DFT results

A neutral Ti vacancy (next to 2 C and 3 O) in Ti8C4O3 (C2/m) (30-atom cell) was studied in HISS, where its density of states within about 0.4 eV of the Fermi level equals 0.299 states/eV per atom. Within PBEsol, a neutral Au-site vacancy (VAu) in PdAuBi6 (No. 148) (32-atom supercell) is found to have a density of states within about 0.4 eV of the Fermi level of 0.505 states/eV per atom. Within r2SCAN+rVV10, Li substituting for Au in LaAuCuGa2 (Cmme) (1 in 6) is found to have a density of states within about 0.4 eV of the Fermi level of 0.522 states/eV per atom. Within r2SCAN+D3(BJ), Cl substituting for Se (ClSe) (site 6 of 6) in TaW3Se6Te2 (No. 156) (1 of 18 replaced) (remark: doubtful) is found to have a density of states within about 0.4 eV of the Fermi level of 0.348 states/eV per atom. Within vdW-DF-C09, RuNiSi (No. 62) is found to have a density of states within about 0.4 eV of the Fermi level of 0.808 states/eV per atom. Within HISS, In6Ga (No. 12) is found to have a density of states within about 0.4 eV of the Fermi level of 0.332 states/eV per atom. TiV2MoN4 (No. 156) was studied in mBEEF, where its density of states within about 0.4 eV of the Fermi level equals 0.405 states/eV per atom. A neutral Mo-site vacancy (VMo) in Ti2MoAl5 (No. 123) (32-atom supercell) was studied in PBEsol, where its density of states within about 0.4 eV of the Fermi level equals 0.668 states/eV per atom. Within PBEsol+D3, Au substituting for Cu (AuCu) (site 1 of 3) in Ca2Cu4Ga3Si (No. 115) (25% Au-doped) (remark: doubtful) is found to have a density of states within about 0.4 eV of the Fermi level of 0.401 states/eV per atom. Within PBEsol, a neutral Zn-site vacancy (VZn) in Sc4Ir2PdZn (No. 166) (32-atom supercell) is found to have a density of states within about 0.4 eV of the Fermi level of 0.565 states/eV per atom. Sc substituting for Y (ScY) (site 1 of 2) in LaY4In5 (No. 123) (1 of 16 replaced) was studied in r2SCAN, where its density of states within about 0.4 eV of the Fermi level equals 0.563 states/eV per atom. P substituting for S in CsYbS2 (P63/mmc) (1 in 16) was studied in r2SCAN (remark: doubtful), where its density of states within about 0.4 eV of the Fermi level equals 2.569 states/eV per atom. Within r2SCAN+SOC, Hg substituting for Ga (HgGa) (3-fold site) in SrGa6 (No. 123) (1 of 24 replaced) is found to have a density of states within about 0.4 eV of the Fermi level of 0.273 states/eV per atom. Within OFR2, In substituting for Si (InSi) in Sc7Si2Te2 (No. 44) (1 of 6 replaced) is found to have a density of states within about 0.4 eV of the Fermi level of 0.976 states/eV per atom. TiV5 (No. 10) was studied in AM05, where its density of states within about 0.4 eV of the Fermi level equals 1.636 states/eV per atom. Co4Ni2Zn2C (No. 123) was studied in r2SCAN, where its density of states within about 0.4 eV of the Fermi level equals 0.594 states/eV per atom, its spin polarisation near the Fermi level equals -50.94 % and its largest spin moment on one atom equals 1.829 μB. Within HSEsol, Co2Hf3Si4 (No. 12) is found to have a density of states within about 0.4 eV of the Fermi level of 0.388 states/eV per atom. Within MS-B86bl, Ag substituting for Zn (AgZn) in CaCu2Zn2 (No. 139) (1 of 10 replaced) is found to have a density of states within about 0.4 eV of the Fermi level of 0.416 states/eV per atom. Within HSE06, SrMg2Zn2Ge2 (No. 166) is found to have a density of states within about 0.4 eV of the Fermi level of 0.167 states/eV per atom. Within HSEsol, the neutral Kr interstitial (Kr_i) in Mg3Si2 (No. 127) (40-atom supercell) is found to have a density of states within about 0.4 eV of the Fermi level of 0.244 states/eV per atom. Ag substituting for Au in HfAuIn (P-6m2) (1 in 12) was studied in PBEsol (remark: doubtful), where its density of states within about 0.4 eV of the Fermi level equals 0.476 states/eV per atom. Within MVS, Bi substituting for Te (BiTe) (site 2 of 3) in ordered Zr0.5Ti0.5Se1.25Te0.75 (No. 1) (1 of 9 replaced) is found to have a density of states within about 0.4 eV of the Fermi level of 0.433 states/eV per atom. Within HSE06, a neutral Y-site vacancy (VY) (next to 1 Ga, 3 Se and 2 Te) in Y4GaTeSe2 (No. 10) (32-atom supercell) is found to have a density of states within about 0.4 eV of the Fermi level of 0.281 states/eV per atom. Mg4Rh2AuCu (No. 166) was studied in GAM, where its density of states within about 0.4 eV of the Fermi level equals 0.399 states/eV per atom.